First-principles data

At the ωB97M-V/SMD//B3LYP-D4 level, the reaction Si(OH)₃-SiH₂PH₂ + HF₂⁻ in water that cleaves the Si-Si bond (cluster model of P-doped silicon) (associative pathway, 3 additional explicit waters, etchant concentration 1 mol/L) (remark: this method missed its lab check) shows a Gibbs free energy barrier at 25 °C (largest rise from the reactants or any preceding minimum) of 53.3 kJ mol⁻¹, a log10 of the reaction rate per bond in 1/s from the Eyring equation at 25 °C with 1 M etchant of 3.4 and an Eyring log(k2/M⁻¹ s⁻¹) per bond at 25 °C and infinite dilution of 3.4. At the PBEsol on HSE06 geometries level, rhenium at the gallium position (Re(Ga)) in β-gallia (space group C2/m, #12) (charge +3, spin 1/2, on the Ga site with 6 O at a mean 2.00 Å, about Cs symmetry, nucleus: Re with 6 O at 1.86 to 2.02 Å, part of the defect and with the most spin) (remark: transition-metal guests' couplings missed their lab check; the orbital term is left out, and may be large) shows an anisotropic ¹⁸⁷Re hyperfine constant b (A∥ = a + 2b) of -224 MHz. At the r2SCAN on HSE06 geometries level, the chlorine–tantalum complex (Cl(O)–Ta(Zr)) in monoclinic zirconium oxide (space group P2₁/c, #14) (charge -1, spin 1/2, on the O site with 3 Zr at a mean 2.09 Å, about C1 symmetry, nucleus: O with 2 Zr at 2.06 to 2.13 Å and 1 Ta at 2.09 Å, 2.09 Å from the atom with the most spin) (remark: this charge is never the stable one; in a test radical the isotropic part was over 25% off the all-electron value) shows a ¹⁷O hyperfine coupling (Axx + Ayy + Azz)/3 of -0.75 MHz and an electron–nuclear dipolar coupling constant T for ¹⁷O (A∥ = A_iso + 2T) of -2.37 MHz. According to r2SCAN+rVV10, a C atom (in C8H21N2Si; bonded to 2 H, N and C; one of 4 alike) of reacted SiH2(NEt2)2 (split into C8H21N2Si (on Cu and O) and H (on Cu)) on bare, unpassivated (111) Cu₂O (0.81 nm⁻² coverage) (remark: another termination may be more stable; the surface is metastable, as it has a lower form; includes a rearrangement of the slab; other products may be lower) has a length of the C–H bond of 1.10 Å, a length of the C–N bond of 1.46 Å, a d(C–C) of 1.52 Å and a height relative to the topmost heavy atom of the surface before adsorption of 3.8 Å. At the rev-vdW-DF2 on r2SCAN+rVV10 geometries level, the reaction Si-O + HF → Si-F + H-O of one molecule with one Si-O bond in amorphous CaMgSi₂O₆ network (on average for 3 bonds taken as representative) (remark: the same calculation in r2SCAN+rVV10 missed its lab check on reaction energies; a learned potential made the glass; the search is unsure in glasses with a metal; many such bonds gave no path) shows a product-state energy with the free molecule plus empty glass as the zero of energy (negative = more stable) of 0.08 eV. At the DFT-PBEsol level, yttrium and tungsten co-doped ZrO₂, antipolar orthorhombic phase (Pbca), at 6.25% and 3.12% of cation sites, respectively (0 GPa, Zr₂₉Y₂WO₆₄ quasirandom supercell, single configuration) (remark: not checked against measurements) shows an energy relative to the polar o-phase (Pca2_1) of -11.7 meV per formula unit. According to DFT-r2SCAN, tin at the cadmium position (Sn(Cd)) in zinc blende cadmium telluride (space group F-43m, #216) (defect charge of 0) has a Bader effective charge of an individual Te atom at a distance of 3.0 Å from the defect center of -0.62 e, an average net Bader charge of 3 tellurium atoms at a distance of 3.1 Å from the defect centre of -0.62 e, an average net Bader charge of 12 cadmium atoms at a distance of 4.7 Å from the defect centre of 0.59 e and an average net Bader charge of 4 tellurium atoms at a distance of 5.4 Å from the defect centre of -0.60 e. At the RPBE on r2SCAN geometries level, Pd migration by the vacancy mechanism in ZrSi2 (space group Cmcm) (on Zr's site, paired with a vacancy of Zr, axes c < a < b) (remark: not checked against measurements) shows a vacancy–solute binding energy, positive for attraction of -0.09 eV. At the r2SCAN with a full core hole level, an O atom (neighbours Ga at 1.84 Å (which has 4 O), Zn at 1.98 Å (4 O), Zn at 1.99 Å (4 O), In at 2.28 Å (6 O)) in low-density a-InGaZnO₄ (ρ = 5.53 g/cm³) (quenched, defect-free, sample ID 8, 1 eV broadening applied, energy calibrant: measured ZnO peak) (remark: not checked against measurements; a learned potential made the glass) shows an O K-edge XANES peak height (absolute cross section, peak 1 of 3) of 1.13 Mb, an O K-edge XAS peak cross-section (peak 2 of 3) of 1.10 Mb and an oxygen K-edge X-ray absorption cross section at peak 3 of 3 of 0.35 Mb. At the r2SCAN+rVV10 level, a (001) superlattice composed of the perovskites BaTiO₃ and BaSnO₃ (3/1 cation-layer stacking, stress-free) (remark: not checked against measurements) shows an energy of formation from the perovskites, 0.75 BaTiO₃ + 0.25 BaSnO₃ of 6.1 meV per formula unit. According to DFT-HSE06, S on Te's site in rhombohedral Bi2Te3 (space group R-3m) (on the 6c site with 3 Bi + 2 Te neighbours at a mean 3.36 Å) (remark: this method missed its lab check) has a stable dopant charge state q (the only one) of 0.00 e. According to DFT-r2SCAN, yttrium(III) oxide (space group Ia-3, #206) (C-type structure, uniaxial tensile stress along [100]) (remark: past the first instability in r2SCAN) has a bond distance r_Y–O (bond with the largest elongation, ε_tensile = 20%) of 2.446 Å, a bond distance r_Y–O (bond with the largest elongation, ε_tensile = 20.6%) of 2.515 Å, a bond distance r_Y–O (bond with the largest elongation, ε_tensile = 21.2%) of 2.548 Å, a bond distance r_Y–O (bond with the largest elongation, ε_tensile = 22.5%) of 2.722 Å, a bond distance r_Y–O (bond with the largest elongation, ε_tensile = 23.1%) of 2.796 Å and a bond distance r_Y–O (bond with the largest elongation, ε_tensile = 23.8%) of 2.873 Å. According to DFT-HSE06, the calcium–vacancy complex (Ca(Al)–V(Al)) in alpha-aluminium oxide (charge -3, spin 1/2, about C1 symmetry, nucleus: O with 4 Al at 1.87 to 2.05 Å, 2.74 Å from the atom with the most spin) has a ¹⁷O hyperfine coupling (Axx + Ayy + Azz)/3 of -6.19 MHz, an electron–nuclear dipolar coupling constant T for ¹⁷O (A∥ = A_iso + 2T) of -5.54 MHz, a ¹⁷O quadrupole coupling constant of 1.71 MHz, a ηQ of 0.36, a N↑ − N↓ in the atom's Voronoi cell of 0.029 electrons and a s contribution to the site's PAW-sphere spin magnetisation of 0.001 electrons. According to r2SCAN with half a core hole, an O atom (neighbours In at 2.05 Å (which has 5 O), In at 2.06 Å (5 O), In at 2.14 Å (5 O)) in amorphous indium zinc oxide with an atomic In:Zn ratio of 5:1 (quenched, defect-free, sample ID 2, 1 eV broadening applied, energy calibrant: measured ZnO peak) (remark: not checked against measurements; a learned potential made the glass) has an O K-edge XANES peak height (absolute cross section, peak 1 of 5) of 0.93 Mb, an O K-edge XAS peak cross-section (peak 2 of 5) of 0.81 Mb, an oxygen K-edge X-ray absorption cross section at peak 3 of 5 of 0.73 Mb, an O K-edge absorption cross section at the 4th of 5 peaks of 0.70 Mb and an O K-edge absorption cross section at the 5th of 5 peaks of 0.44 Mb. At the r2SCAN ΔSCF level, Cu on Si's site in zinc-blende SiGe (space group F-43m) (an ordered alloy, charge -3, atom: Si with 4 Ge at 2.39 to 2.41 Å, 3.9 Å from the defect) (remark: such values missed their lab check; one k-point can split like atoms by about 0.3 eV; the frozen core may make Si's shifts 10 to 20% too large) shows a Si 2p BE shift vs. pristine crystal of -0.89 eV, an initial-state term of ΔEB(Si 2p) (defective minus perfect crystal) of -0.86 eV and a core-hole screening component of the silicon 2p XPS chemical shift vs. the defect-free crystal of -0.03 eV. According to optB88-vdW//rev-vdW-DF2, the dissociation of adsorbed CH₃CH₂I into adsorbed C₂H₅ and I on Cu(111) (remark: the same calculation in rev-vdW-DF2 missed its lab check; a structure isn't fully relaxed) has an activation barrier relative to the adsorbed reactant of 0.43 eV and an ETS − E(gas-phase reactant) of -0.29 eV. At the DFT-r2SCAN level, an O atom (bonded to 2 In and 1 Ga; 3.34 Å from the defect) at interstitial H (charge +1; as a hydroxyl; nearest metals Ga at 2.3 Å, In at 2.4 Å, Ga at 2.6 Å, In at 3.0 Å and In at 3.4 Å) in amorphous indium gallium oxide with an atomic In:Ga ratio of 2:1 (remark: such values missed their lab check; a learned potential made the glass) shows a ¹⁷O NMR quadrupolar coupling parameter C_Q of 4.61 MHz and an asymmetry parameter η of the electric field gradient tensor of 0.48. At the r2SCAN-D4/SMD//B3LYP-D4 level, the aqueous cleavage of the Si-O bond of Si(OH)3-OPO(OH)2 (a cluster model of phosphosilicate glass) by HF with HCl (associative mechanism, not the lowest pathway located, 3 additional explicit waters, preformed etchant complex at 1 mol/L) (remark: this method missed its lab check) shows a Gibbs free energy barrier at 25 °C (largest rise from the reactants or any preceding minimum) of 45.8 kJ mol⁻¹. According to rev-vdW-DF2//r2SCAN+rVV10, the reaction BCl3 → BCl2* + Cl* (dissociative adsorption) on Ge(100)-p(2×2) with tilted dimers and no adsorbates (A = 1.28 nm² per surface cell) (remark: not checked against measurements) has an adsorption energy prior to reaction, negative for binding of -0.80 eV, an energy of the product relative to the separated reactants of -1.03 eV and a reaction energy for the lowest-energy site found, from separated reactants to product of -1.16 eV. At the RPBE level, a single Au adatom at a B step (with a triangular microfacet) of Co(0001) shows a dNN(Co) at the step foot of 2.67 Å, a Bader net atomic charge at the bottom of the step of -0.42 e and a magnitude of the Hirshfeld spin moment at the step's foot of 0.10 μB. According to rev-vdW-DF2, free-standing 2H-WSe₂ monolayer with an adsorbed As atom has a q at EF = E_VBM + Eg/2 of 0.00 e. At the r2SCAN+rVV10 level, a loss peak (mostly the O-H stretch of weakly hydrogen-bonded OH bonded to Si) in the infrared difference spectrum (after less before, reacting groups only, field normal to the surface, 20 cm-1 line width) of the step O-HfCl3* + H → O-HfCl2* + HCl (earlier: HfCl4 binds at O-H and loses Cl as HCl) on α-cristobalite SiO2(101) with 4.9 single silanols per nm² (1.6 nm² cell) (remark: such values missed their lab check in r2SCAN+rVV10; the product may have lower forms) shows a harmonic frequency ω of 3776 cm-1. At the r2SCAN on HSE06 geometries level, the carbon–copper complex (C(O)–Cuᵢ) in monoclinic hafnium dioxide (space group P2₁/c, #14) (charge 0, spin 1/2, on the O site with 4 Hf at a mean 2.20 Å, about C1 symmetry, nucleus: C with 1 Cu at 1.87 Å and 4 Hf at 2.20 to 2.33 Å, part of the defect and with the most spin) shows a N↑ − N↓ in the atom's Voronoi cell of 0.603 electrons. According to DFT-r2SCAN, a Zn atom (bonded to 4 O at 1.95 to 2.05 Å) in amorphous indium zinc oxide with an atomic In:Zn ratio of 1:1 (defect-free quenched configuration #7) (remark: such values missed their lab check; a learned potential made the glass; the sign means little, as η is near 1) has an electric quadrupole interaction constant C_Q(⁶⁷Zn) of 16.7 MHz and an asymmetry parameter η of the electric field gradient tensor of 0.90.